DFT results

Formula  Case  Method  Mean atomic charge of Sr from Bader analysis [e]  Mean atomic charge of Zr from Bader analysis [e]  Mean atomic charge of O from Bader analysis [e]
Sr-doped antipolar orthorhombic Pbca ZrO2 with 6.25% Sr on the cation sites and 3.12% charge-compensating O vacancies on the O sites  on a (001) polar-phase template at 0% epitaxial strain, in its own energetically favored orientation, one Zr30Sr2O62 quasirandom configuration  r²SCAN+rVV10  1.61  2.68  -1.35